DFT results

Ba6RhI3Br2 [C2/m] by r²SCAN+rVV10 => mean Bader charge (Ba) 1.18 e, mean Bader charge (Rh) -2.46 e, mean Bader charge (I) -0.92 e, mean Bader charge (Br) -0.93 e
Li11GeAs5 [Cm, no. 8] by DFT-r2SCAN => mean Bader charge (Li) 0.86 e, mean Bader charge (Ge) 0.39 e, mean Bader charge (As) -1.97 e